- AgCrTe₂ in #166: PBEsol+DMFT largest long-lived d-shell local moment in the paramagnetic state 3.388 μB, largest instantaneous d-shell magnetic moment 3.586 μB
- FePd4Ni4 in I4/mmm, -1.5% biaxial strain in the (110) plane: PBEsol+DMFT largest long-lived d-shell local moment in the paramagnetic state 2.909 μB, largest instantaneous d-shell magnetic moment 3.032 μB
- Al₂Co₃Mn in #123: PBEsol+DMFT largest long-lived d-shell local moment in the paramagnetic state 3.208 μB, largest instantaneous d-shell magnetic moment 3.441 μB
- Ca₄Hf₃O₁₂Ru in #123: PBEsol+DMFT largest long-lived d-shell local moment in the paramagnetic state 1.450 μB, largest instantaneous d-shell magnetic moment 1.933 μB, QP mass enhancement 3.651